Crystal	Symmetry	Case	Method	Remark	Substitution energy [eV]
In7Te10	R32	Ni substituting for In (site 1 of 3), 1 in 14	MACE-MPA-0 (machine-learned potential)	-	1.21
monoclinic C3Si11	Cm, no. 8	As incorporated on the Si sublattice (site 7 of 11), 1 out of 33	MACE-MPA-0 (machine-learned potential)	-	-0.13
monoclinic Ag3Ga8Y3	C2/m, no. 12	Lu incorporated on the Y sublattice (17-fold site), 1 out of 6	rMS-RPBEl	doubtful: it includes the strain energy of another functional's geometry	0.38
monoclinic BaLi2SSe3Si	Cm, no. 8	Sb incorporated on the Se sublattice (site 1 of 2), 1 out of 12	AM05	doubtful: it includes the strain energy of another functional's geometry	2.92
orthorhombic AgBaS2SeY	Cmcm, no. 63	Br incorporated on the Se sublattice, 1 out of 6	HSE06	doubtful: it includes the strain energy of another functional's geometry	1.38
Sr6ZnIn	C2/m	Y substituting for Sr (12-fold site), 1 in 24	BEEF-vdW	doubtful: it includes the strain energy of another functional's geometry	0.92
cubic Al2Pd	Fm-3m, no. 225	Li incorporated on the Al sublattice, 1 out of 32	MS-PBEl	doubtful: it includes the strain energy of another functional's geometry	0.93
trigonal Al2C2CrTi3	P3m1, no. 156	Sc incorporated on the Ti sublattice (site 3 of 3), 1 out of 12	PBEsol	-	0.87
trigonal C6Hf3NbTa2	P3m1, no. 156	Zr incorporated on the Hf sublattice (site 2 of 3), 1 out of 9	PET-OMAD-S (machine-learned potential)	-	0.15
TaNbW2C3	R3m	Si substituting for C (site 3 of 3), 1 in 12	SOGGA	doubtful: it includes the strain energy of another functional's geometry	2.93
Mn2Rh9Ni	P4/mmm	Co substituting for Ni, 1 in 4	PBEsol	doubtful	-0.06
monoclinic As4In6NP	Pm, no. 6	Si incorporated on the As sublattice (site 2 of 4), 1 out of 8	PET-OMAD-S+D3(BJ) (machine-learned potential)	-	1.34
ScHfMn4	F-43m	V substituting for Mn, 1 in 16	PET-OMat-S (machine-learned potential)	-	0.07
orthorhombic AsGa3In4P6	Imm2, no. 44	S incorporated on the P sublattice (site 6 of 6), 1 out of 12	PET-MAD-S 1.6 (machine-learned potential)	-	-0.16
AlB2-type chromium diboride	-	Ga incorporated on the Cr sublattice, 1 out of 8	PET-OMat-S (machine-learned potential)	-	3.60
monoclinic CuTeY2	P21/m, no. 11	Co incorporated on the Cu sublattice, 1 out of 8	PET-OMat-S (machine-learned potential)	-	0.11
Ba2Mg17	R-3m	Ca substituting for Ba, 1 in 4	HSE06	-	0.55
face-centered cubic iridium	-	Cr at a substitutional site, 1 out of 27	r2SCAN	-	-0.84
rhombohedral Sb2SnTe4	R-3m, no. 166	Ga incorporated on the Sn sublattice, 1 out of 4	r2SCAN+rVV10	-	0.25
monoclinic CrN2W	Cm, no. 8	Cu incorporated on the Cr sublattice, 1 out of 8	MACE-MPA-0 (machine-learned potential)	-	1.24
monoclinic silicon(IV) selenide (SiSe2)	P21/c, no. 14	Cr incorporated on the Si sublattice (site 1 of 2), 1 out of 8	r2SCAN+rVV10	doubtful: it includes the strain energy of another functional's geometry	0.72
monoclinic MoS3Se5W3	Pm, no. 6	Sb incorporated on the Mo sublattice, 1 out of 4	HSE06	doubtful: it includes the strain energy of another functional's geometry	5.41
6R-tantalum disulphide	-	Cd incorporated on the Ta sublattice (site 2 of 2), 1 out of 8	TM	doubtful: it includes the strain energy of another functional's geometry	4.14
hexagonal AlGaTe2	P-6m2, no. 187	Si incorporated on the Ga sublattice, 1 out of 8	rVV10	-	1.43
hexagonal Bi3Sr5	P63/mcm, no. 193	Eu incorporated on the Sr sublattice (14-fold site), 1 out of 20	HSE06	doubtful: the cells may be in different spin or electronic states, so their differences needn't come from the stated change	-0.49
trigonal PtS2Se2Ta	P3m1, no. 156	Fe incorporated on the Ta sublattice, 1 out of 4	r2SCAN+rVV10	-	2.13
orthorhombic Co3Fe6Ni3Pt4	Cmmm, no. 65	Cr incorporated on the Fe sublattice (next to 2 Co, 4 Fe, 2 Ni and 4 Pt), 1 out of 12	r2SCAN+rVV10	doubtful: it includes the strain energy of another functional's geometry	0.75
HfTi4Mo3Si8	Pmm2	As substituting for Si (site 2 of 4), 1 in 16	r2SCAN+D3(BJ)	doubtful: it includes the strain energy of another functional's geometry	-0.02
rhombohedral Pt4Zr3	R-3, no. 148	Pd incorporated on the Pt sublattice (site 1 of 3), 1 out of 16	r2SCAN	-	0.55
quadruple perovskite Cu3NaO12V4	-	Zn incorporated on the Cu sublattice, 1 out of 6	HSE06	-	-1.72
orthorhombic tungsten diphosphide (WP2)	Cmc21, no. 36	Zn incorporated on the W sublattice, 1 out of 12	BLYP	doubtful: it includes the strain energy of another functional's geometry	2.43
Hf3N2O3	Cm	P substituting for N (site 1 of 4), 1 in 8	r2SCAN	doubtful: two programs disagree under PBEsol	4.23